{"compound": "LaB2O4Cl", "space_group": "P-1", "system": "(010) surface, ending in Cl over La, O and O, from the bulk band edges", "method": "DFT-HSE06", "ionization energy [eV]": 8.27}